DFT results

## Ga₃Rh₄Zr (R3̄m, No. 166), ε_biax = +2% in the (0001) plane
DFT-PBEsol results
volume: 14.7 Å³ per atom